formula & system & theory & remark & result \\
\hline
low-density a-InGaZnO4 (ρ = 4.75 g/cm³) & Zn atom (bonded to 4 O at 1.89 to 2.08 Å), sample 3, generated by quenching, no defect introduced & LAK on r2SCAN geometries & such values missed their lab check; a learned potential made the glass; the sign means little, as η is near 1 & ⁶⁷Zn quadrupolar coupling constant C_Q -21.6 MHz \\
SiO2(101) (α-cristobalite, single SiOH: 4.9 nm⁻²) & Ga atom (in C2H6Ga; bonded to 2 C, and to 2 O of the surface) of the adsorbed product of the step O-H* + GaMe3 → O-GaMe2* + CH4, areal coverage of 0.61 per square nanometer & HSE06 ΔSCF on r2SCAN+rVV10 geometries & not checked against measurements; the product may have lower forms & Ga 2p3/2 XPS chemical shift vs. Ga bonded to 3 C in gas-phase TMGa -0.16 eV \\
an O vacancy in amorphous In-Ga-Zn oxide (In:Ga:Zn = 2:3:1) & 174-atom sample no. 1 & HISS & a learned potential made the glass; not checked against measurements & CTL (+2/0) depth from the CBM, most stable site at each charge 0.19 eV \\
N2H4 adsorbed on Ir(111) precovered with 7.8 NH per nm² & 1.03 nm² cell & rev-vdW-DF2 & this method missed its lab check on clean surfaces; the layer rearranges into a higher form than its reference, and a lower one may exist & adsorbate binding energy (negative = attractive) -0.77 eV; change in adsorption energy relative to the clean surface (positive = weaker binding) 0.96 eV \\